DFT results

Q: What does EAM (force field) give for L10 FeNi [P4/mmm] (+3.38% shear strain between [100] and [001])?
A: The strain energy per atom is 12.18 meV atom⁻¹ and the τ is 11.14 GPa.

Task: estimate the r²SCAN result for trigonal Pb₃Cd₃S₂Se₄ [P3m1].
Answer: formation energy from the elements -0.6 eV/atom

Q: What does r²SCAN give for cubic Ti₃Ta₅ [Im3̄m] (on the lattice of Ta5W3)?
A: The density of states N(E) averaged over approximately EF ± 0.2 eV is 1.641 states/eV per atom.

Q: What does r2SCAN+rVV10 give for monoclinic C₂H₆Hg [P2₁/c] (at 1 GPa)?
A: The conduction-band effective mass is 0.81 m₀.